ZnCa$_3$O (Pm$\bar{3}$m); r2SCAN meta-GGA; magnetization M: 0.0 μ_B/atom
ordered In$_{0.75}$Ga$_{1.25}$O$_3$ (Ia$\bar{3}$d); HSE06+D3; magnetization M: 0.0 μ_B/atom
Cu$_4$Hf$_3$ (I4/mmm); r2SCAN meta-GGA (remark: the magnetic order is undecided); magnetization M: 0.0 μ_B/atom
Ru$_6$Ba$_4$O$_{19}$ (I23); r2SCAN meta-GGA; magnetization M: 0.0 μ_B/atom
RhSb$_2$ (rhodium diantimonide) (P2$_1$/c); r2SCAN meta-GGA; magnetization M: 0.0 μ_B/atom
ZnAl2Se4 (I-4); r²SCAN+rVV10; magnetization M: 0.0 μ_B/atom
HoSbTe$_3$ (R3m); r²SCAN+rVV10 (remark: 4f moments left out); magnetization M: 0.0 μ_B/atom
SnCaBa$_4$Si$_8$B$_4$O$_{28}$ (Fmm2); PBE0; magnetization M: 0.0 μ_B/atom
BaBi2O4 (C2/m); r2SCAN meta-GGA; magnetization M: 0.0 μ_B/atom
SrLaO$_4$ (Amm2); r²SCAN+rVV10; magnetization M: 0.0 μ_B/atom
K$_2$Ge$_2$Si$_2$O$_7$ (P$\bar{3}$m1); r2SCAN meta-GGA; magnetization M: 0.0 μ_B/atom
Sn$_4$OF$_6$ (P2$_1$2$_1$2$_1$); HSE06 hybrid DFT; magnetization M: 0.0 μ_B/atom